Calculated properties

Compound  Case  Method  Remark  Result
Rh_4 cluster on monolayer MoS2  lowest flat-lying form  r2SCAN+rVV10  -  shortest intracluster Rh–Rh distance 2.86 Å; d_min to surface S 2.13 Å; net atomic charge summed over the cluster, Bader method 0.65 e; total Hirshfeld spin moment of the cluster 3.1 Bohr magnetons; cluster adhesion energy referenced to the unrelaxed gas-phase cluster in its supported shape (positive means bound) 8.20 eV
a 3-atom Rh cluster on bare ZrN(100)  lowest heaped or upright form  r2SCAN+rVV10  the program warned about an electronic state  shortest intracluster Rh–Rh distance 2.45 Å; d_min to surface N 2.01 Å; net atomic charge summed over the cluster, Bader method -1.54 e; total Hirshfeld spin moment of the cluster 1.4 Bohr magnetons; cluster adhesion energy referenced to the unrelaxed gas-phase cluster in its supported shape (positive means bound) 8.51 eV
2-atom Rh cluster on the bare AlN(10-10) surface  lowest flat-lying form  r2SCAN+rVV10  -  shortest intracluster Rh–Rh distance 2.46 Å; d_min to surface N 2.01 Å; net atomic charge summed over the cluster, Bader method -0.58 e; total Hirshfeld spin moment of the cluster 0.0 Bohr magnetons; cluster adhesion energy referenced to the unrelaxed gas-phase cluster in its supported shape (positive means bound) 5.52 eV
Rh_5 cluster on the clean distorted cubic TaN(100) surface  lowest heaped or upright form  DFT (PBEsol)  a soft, vacancy-free slab, unlike the real crystal  shortest intracluster Rh–Rh distance 2.55 Å; d_min to surface N 1.97 Å; net atomic charge summed over the cluster, Bader method -1.42 e; total Hirshfeld spin moment of the cluster 0.0 Bohr magnetons; cluster adhesion energy referenced to the unrelaxed gas-phase cluster in its supported shape (positive means bound) 13.07 eV
a 5-atom Rh cluster on bare MgO(100)  lowest heaped or upright form  r2SCAN+rVV10  -  shortest intracluster Rh–Rh distance 2.40 Å; d_min to surface O 2.23 Å; net atomic charge summed over the cluster, Bader method -0.55 e; total Hirshfeld spin moment of the cluster 4.5 Bohr magnetons; cluster adhesion energy referenced to the unrelaxed gas-phase cluster in its supported shape (positive means bound) 4.20 eV
Rh6/W(110)  lowest heaped or upright form  r2SCAN+rVV10  -  shortest intracluster Rh–Rh distance 2.51 Å; d_min to surface W 2.41 Å; net atomic charge summed over the cluster, Bader method -2.72 e; total Hirshfeld spin moment of the cluster 0.0 Bohr magnetons; cluster adhesion energy referenced to the unrelaxed gas-phase cluster in its supported shape (positive means bound) 22.19 eV
Rh_3 adsorbed on a 2D h-BN monolayer  lowest heaped or upright form  r2SCAN+rVV10  -  shortest intracluster Rh–Rh distance 2.38 Å; d_min to surface N 2.22 Å; net atomic charge summed over the cluster, Bader method 0.07 e; total Hirshfeld spin moment of the cluster 3.0 Bohr magnetons; cluster adhesion energy referenced to the unrelaxed gas-phase cluster in its supported shape (positive means bound) 1.52 eV
4-atom Rh cluster adsorbed on Si(111) whose top Si atoms each carry one CH3  lowest flat-lying form  r2SCAN+rVV10  the flat form may be barely stable, or a saddle; the flat form isn't level  shortest intracluster Rh–Rh distance 2.15 Å; d_min to surface H 1.82 Å; net atomic charge summed over the cluster, Bader method -0.01 e; total Hirshfeld spin moment of the cluster 0.0 Bohr magnetons; cluster adhesion energy referenced to the unrelaxed gas-phase cluster in its supported shape (positive means bound) 1.25 eV
a 3-atom Rh cluster on bare NiAl(110)  lowest heaped or upright form  r2SCAN+rVV10  -  shortest intracluster Rh–Rh distance 2.43 Å; d_min to surface Ni 2.42 Å; net atomic charge summed over the cluster, Bader method -1.84 e; total Hirshfeld spin moment of the cluster 1.2 Bohr magnetons; cluster adhesion energy referenced to the unrelaxed gas-phase cluster in its supported shape (positive means bound) 6.78 eV
supported Rh_2 cluster on bare m-HfO2(-111)  lowest flat-lying form  r2SCAN+rVV10  -  shortest intracluster Rh–Rh distance 2.59 Å; d_min to surface O 1.98 Å; net atomic charge summed over the cluster, Bader method 0.00 e; total Hirshfeld spin moment of the cluster 0.0 Bohr magnetons; cluster adhesion energy referenced to the unrelaxed gas-phase cluster in its supported shape (positive means bound) 4.66 eV
graphene-supported Rh_4 cluster  lowest flat-lying form  r2SCAN+rVV10  -  shortest intracluster Rh–Rh distance 2.54 Å; d_min to surface C 2.10 Å; net atomic charge summed over the cluster, Bader method 0.54 e; total Hirshfeld spin moment of the cluster 5.6 Bohr magnetons; cluster adhesion energy referenced to the unrelaxed gas-phase cluster in its supported shape (positive means bound) 2.61 eV
Rh4/Cu(111)  lowest flat-lying form  r2SCAN+rVV10  -  shortest intracluster Rh–Rh distance 2.45 Å; d_min to surface Cu 2.48 Å; net atomic charge summed over the cluster, Bader method -0.39 e; total Hirshfeld spin moment of the cluster 4.8 Bohr magnetons; cluster adhesion energy referenced to the unrelaxed gas-phase cluster in its supported shape (positive means bound) 9.13 eV
Rh_3 cluster on monolayer MoTe2  lowest flat-lying form  r2SCAN+rVV10  -  shortest intracluster Rh–Rh distance 2.47 Å; d_min to surface Te 2.49 Å; net atomic charge summed over the cluster, Bader method -0.57 e; total Hirshfeld spin moment of the cluster 1.0 Bohr magnetons; cluster adhesion energy referenced to the unrelaxed gas-phase cluster in its supported shape (positive means bound) 5.82 eV
3-atom rhodium cluster on the bare (110) surface of rutile TiO2  lowest heaped or upright form  r2SCAN+rVV10  depends on the slab's thickness  shortest intracluster Rh–Rh distance 2.40 Å; d_min to surface O 2.08 Å; net atomic charge summed over the cluster, Bader method 0.45 e; total Hirshfeld spin moment of the cluster 2.9 Bohr magnetons; cluster adhesion energy referenced to the unrelaxed gas-phase cluster in its supported shape (positive means bound) 4.14 eV
2-atom Rh cluster on β-Si3N4(0001) with 6.0 Si-H and 6.0 NH per nm²  lowest form found, including any reaction with the surface  r2SCAN+rVV10  it reacts with the surface, and a lower structure may well be missing  shortest intracluster Rh–Rh distance 2.54 Å; d_min to surface H 1.58 Å; net atomic charge summed over the cluster, Bader method -0.85 e; total Hirshfeld spin moment of the cluster 0.0 Bohr magnetons; cluster adhesion energy referenced to the unrelaxed gas-phase cluster in its supported shape (positive means bound) 5.20 eV
Rh_n cluster (n = 3) on a clean wurtzite ZnO(10-10) slab  lowest heaped or upright form  r2SCAN+rVV10  -  shortest intracluster Rh–Rh distance 2.34 Å; d_min to surface O 2.07 Å; net atomic charge summed over the cluster, Bader method 0.19 e; total Hirshfeld spin moment of the cluster 3.0 Bohr magnetons; cluster adhesion energy referenced to the unrelaxed gas-phase cluster in its supported shape (positive means bound) 3.77 eV
a 6-atom Rh cluster on Pt(111)  lowest heaped or upright form  r2SCAN+rVV10  includes a change of the slab's own moment  shortest intracluster Rh–Rh distance 2.51 Å; d_min to surface Pt 2.55 Å; net atomic charge summed over the cluster, Bader method 0.85 e; total Hirshfeld spin moment of the cluster 8.5 Bohr magnetons; cluster adhesion energy referenced to the unrelaxed gas-phase cluster in its supported shape (positive means bound) 13.24 eV
a 4-atom Rh cluster on bare TiC(100)  lowest flat-lying form  r2SCAN+rVV10  -  shortest intracluster Rh–Rh distance 2.58 Å; d_min to surface C 1.91 Å; net atomic charge summed over the cluster, Bader method -0.62 e; total Hirshfeld spin moment of the cluster 2.4 Bohr magnetons; cluster adhesion energy referenced to the unrelaxed gas-phase cluster in its supported shape (positive means bound) 11.02 eV
Rh5/Ta(110)  lowest heaped or upright form  r2SCAN+rVV10  -  shortest intracluster Rh–Rh distance 2.54 Å; d_min to surface Ta 2.44 Å; net atomic charge summed over the cluster, Bader method -3.16 e; total Hirshfeld spin moment of the cluster 0.0 Bohr magnetons; cluster adhesion energy referenced to the unrelaxed gas-phase cluster in its supported shape (positive means bound) 18.78 eV
Rh2/Mo(110)  lowest flat-lying form  r2SCAN+rVV10  -  shortest intracluster Rh–Rh distance 2.83 Å; d_min to surface Mo 2.40 Å; net atomic charge summed over the cluster, Bader method -1.24 e; total Hirshfeld spin moment of the cluster 0.0 Bohr magnetons; cluster adhesion energy referenced to the unrelaxed gas-phase cluster in its supported shape (positive means bound) 10.38 eV